1. La<sub>2</sub>Pd<sub>2</sub>Si [Immm, No. 71]: GGA-PBEsol heat of formation -0.85 eV atom⁻¹
2. CaPtN [P4<sub>2</sub>/mmc, No. 131]: r²SCAN heat of formation -0.84 eV atom⁻¹